Simulation summary

substitutional N on the O site in amorphous In-Zn-O (In:Zn = 2:1), Fermi level at the conduction band minimum, against ½N2 and ½O2; HSE (remark: a learned potential made the glass; not checked against measurements, and a related check on crystals missed); standard deviation of the defect formation energy across sites (q = +1): 0.47 eV; standard deviation of the defect formation energy across sites (q = -1): 0.36 eV
interstitial fluorine in amorphous Ga2O3, Fermi level at the conduction band minimum, against ½F2; DD-PBE0 (remark: a learned potential made the glass; not checked against measurements); standard deviation of the defect formation energy across sites (q = -1): 0.25 eV
vacant O site in amorphous In–Ga–Zn oxide (In:Ga:Zn = 5:1:6), Fermi level at the conduction band minimum, against ½O2; HISS (remark: a learned potential made the glass; not checked against measurements; some of its traps are shallow in r2SCAN, and may ionise in a larger cell); standard deviation of the defect formation energy across sites (q = 0): 0.50 eV
interstitial hydrogen in amorphous indium gallium zinc oxide (In:Ga:Zn = 4:2:3), Fermi level at the conduction band minimum, against ½H2; HSE (remark: a learned potential made the glass; not checked against measurements; some of its traps are shallow in r2SCAN, and may ionise in a larger cell); standard deviation of the defect formation energy across sites (q = -1): 0.43 eV
interstitial chlorine in amorphous In2O3, Fermi level at the conduction band minimum, against ½Cl2; DD-PBE0 (remark: a learned potential made the glass; not checked against measurements); standard deviation of the defect formation energy across sites (q = -1): 0.44 eV
N on O's site in amorphous In-Ga-Zn oxide (In:Ga:Zn = 3:1:2), Fermi level at the conduction band minimum, against ½N2 and ½O2; HISS (remark: a learned potential made the glass; not checked against measurements, and a related check on crystals missed; a single hole may be bound too weakly); standard deviation of the defect formation energy across sites (q = 0): 0.15 eV
H interstitial in an amorphous Ga-Zn mixed oxide (Ga:Zn = 1:1 by moles of metal), Fermi level at the conduction band minimum, against ½H2; r²SCAN (remark: a learned potential made the glass; not checked against measurements; some of its traps are shallow in r2SCAN, and may ionise in a larger cell); standard deviation of the defect formation energy across sites (q = -1): 0.29 eV
oxygen vacancy (V_O) in amorphous gallium zinc oxide with Ga:Zn = 5:1, Fermi level at the conduction band minimum, against ½O2; HSE06 (relaxed in HSE06) (remark: a learned potential made the glass; not checked against measurements); standard deviation of the defect formation energy across sites (q = +2): 0.50 eV; standard deviation of the defect formation energy across sites (q = 0): 0.38 eV